Simulation summary

formula	symmetry	case	functional	remark	result
Rb$_2$PdH$_4$	I4/mmm, no. 139	-	r2SCAN+rVV10	-	electron effective mass 0.71 electron masses
TiNbCSn	P-3m1	neutral Ti-on-Nb antisite, 32-atom cell	OFR2	-	density of states within about 0.4 eV of the Fermi level 0.511 states/eV per atom
K2PdS2	Pbam	(100) surface, 13.6 Å film	HSE06 hybrid DFT	-	surface energy 0.5 J/m²
epsilon-Fe2N-type ditungsten carbide	-	Mg$_\text{W}$ center, 1 in 18	rev-vdW-DF2	-	density of states within about 0.4 eV of the Fermi level 0.485 states/eV per atom
Ag7In3	C2/m	(100) surface, 7.3 Å film	HSE06 hybrid DFT	-	work function 4.3 eV
Ti$_4$C$_2$SSe	P$\bar{6}$m2, no. 187	-	HSE06 hybrid DFT	-	density of states within about 0.2 eV of the Fermi level 0.219 states/eV per atom
Mg$_5$PdAl	P4/mmm, no. 123	neutral Pd$_\text{Al}$ center, 56-atom cell	mBEEF	-	density of states within about 0.4 eV of the Fermi level 0.349 states/eV per atom
Na$_3$CrH$_6$	R$\bar{3}$, no. 148	Mn$_\text{Cr}$ center, 1 in 7	HSE06 hybrid DFT	doubtful	calculated widest gap near the Fermi level 2.683 eV
Zr$_2$VMnGe$_2$(001) surface	P$\bar{4}$m2, no. 115	7.1 Å film	r2SCAN meta-GGA	doubtful: it includes the strain energy of another functional's geometry	surface energy 2.0 J/m²
Sn$_2$Ge$_7$C$_3$	Cm, no. 8	B$_\text{C}$ center (site 2 of 3), 1 in 9	r2SCAN meta-GGA	-	density of states within about 0.4 eV of the Fermi level 0.078 states/eV per atom
V$_2$Sn$_3$Se$_{10}$	C2/m, no. 12	freestanding sheet, 2 layers	rVV10	-	density of states within about 0.2 eV of the Fermi level 0.455 states/eV per atom; spin polarisation near the Fermi level 58.29 %; largest spin moment on one atom 0.918 μB
HfTi2CrC4	C2/m	-	r2SCAN meta-GGA	-	magnetic moment 0.2 μB per atom
Ti5TaAl6	Cmmm	neutral Al-on-Ti antisite (next to 8 Al, 1 Ta and 3 Ti), 36-atom cell	DFT (PBEsol)	-	density of states within about 0.4 eV of the Fermi level 0.743 states/eV per atom
BaPdCuGa	R3m	(11-20) surface, 8.7 Å film	WC	-	density of states within about 0.2 eV of the Fermi level 0.656 states/eV per atom
Al2B4N5P	R3	sheet, 1 layer	HSE12s	-	calculated smallest direct gap 2.994 eV
rock-salt hafnium nitride	-	Re$_\text{Hf}$ center, 1 in 16	optB86b-vdW	-	density of states within about 0.4 eV of the Fermi level 0.314 states/eV per atom
BaSn$_5$Te$_6$(010) surface	C2/m, no. 12	20.4 Å film	HSE06 hybrid DFT	-	ionization energy 5.1 eV
W3VS5Se3	P3m1	neutral Se vacancy (site 3 of 3), 36-atom cell	r2SCAN+D3(BJ)	-	mean outward shift of the defect site's first shell of neighbours -0.090 Å; largest shift of a host atom 0.098 Å
U2SbN2	I4/mmm	(100) surface, 3.8 Å film	PBEsol+D3(BJ)-ATM	-	work function 4.2 eV
K$_2$PdO$_2$	Cmc2$_1$, no. 36	neutral V$_\text{Pd}$ center, 30-atom cell, from the pure elements	r2SCAN meta-GGA	-	formation energy 2.5 eV
MgTi$_4$N$_5$(010) surface	Immm, no. 71	8.4 Å film	HSE06 hybrid DFT	doubtful: it includes the strain energy of another functional's geometry	surface energy 1.3 J/m²
MoCuAl$_{10}$	P$\bar{1}$, no. 2	-	vdW-DF2	-	density of states within about 0.4 eV of the Fermi level 0.494 states/eV per atom
Ru$_4$NiAl$_5$(101) surface	P4/mmm, no. 123	11.7 Å film	HSE06 hybrid DFT	-	work function 3.7 eV
two-layer pseudowollastonite (calcium metasilicate)	-	Ga$_\text{Si}$ center (site 1 of 2), 1 in 6	r2SCAN meta-GGA	-	lattice constant a 11.90 Å; lattice constant b 6.876 Å; lattice constant c 10.56 Å; mean distance from the doped site to its 4 nearest neighbours 1.823 Å; change in volume per atom 1.629 %